Computed values

## Mg3CdSe2Te2 in R3m, No. 160
HSE06 results
calculated smallest direct gap: 2.076 eV
hole effective mass mh* harmonically averaged over directions: 0.441 mₑ

## MnSn in P213
PET-OMat-S (machine-learned potential) results
cell volume per atom: 18 Å³ per atom

## LiC2O2 in C2/m, No. 12
HISS results
cell volume per atom: 11 Å³ per atom

## BaHgAsH in P4/nmm, No. 129
r2SCAN results
cell volume per atom: 23 Å³ per atom

## Mo2PdSi3 in Amm2, No. 38
HSE06 results
calculated bandgap energy: 0.0 eV

## Al6P3AsSb2 in P3m1, No. 156
LC-ωPBE results
calculated bandgap energy: 5.2 eV

## YSi2 in P6/mmm, +1.6% uniaxial strain along [0001]
r2SCAN results
⟨ε⊥⟩: -0.310 %

## ZrSHCl in R3m, No. 160, uniaxially strained by +2.4% along [1-100], zero transverse strain
PET-OMat-S+D3(BJ) (machine-learned potential) results
strain energy Es: 4.946 meV per atom
axial stress under uniaxial loading (tensile positive): 3.862 GPa

## Ti3BC3 in P4/mmm, No. 123
PET-OMAD-S (machine-learned potential) results
G_VRH: 121.0 GPa
VRH Young's modulus: 305.0 GPa
single-crystal elastic constant C11: 387.5 GPa
single-crystal elastic constant C12: 152.6 GPa
single-crystal elastic constant C13: 58.88 GPa
single-crystal elastic constant C33: 605.4 GPa

## ScGa3Al2 in P-3m1
r2SCAN results
electrical resistivity at 300 K: 19 μΩ·cm

## ScAl2N3 in Imm2, No. 44
r2SCAN results
hole effective mass mh* harmonically averaged over directions: 2.146 mₑ

## ZrPd2 in I4/mmm, No. 139
MACE-MPA-0 (machine-learned potential) results
cell volume per atom: 18 Å³ per atom